{"compound": "aluminum nitride (AlN)", "system": "technetium substituting for aluminum, charge -2, spin 2, about Cs symmetry, nucleus: Al with 4 N at 1.87 to 1.90 Å, 5.09 Å from the atom with the most spin, mean of 2 alike", "method": "DD-PBE0 on HSE06 geometries", "remark": "the isotropic part lacks core polarization", "isotropic ²⁷Al hyperfine coupling a [MHz]": 4.01, "axial ²⁷Al hyperfine coupling b (A∥ = a + 2b) [MHz]": 0.34}
{"compound": "α-Al2O3", "space_group": "R-3c", "system": "Na on Al's site, charge +1, spin 3/2, about C3 symmetry, nucleus: Al with 6 O at 1.78 to 2.03 Å, 1.96 Å from the atom with the most spin, mean of 3 alike", "method": "r2SCAN on HSE06 geometries", "remark": "the ground state is unsure; the isotropic part lacks core polarization", "isotropic ²⁷Al hyperfine coupling a [MHz]": -4.89, "axial ²⁷Al hyperfine coupling b (A∥ = a + 2b) [MHz]": 0.25}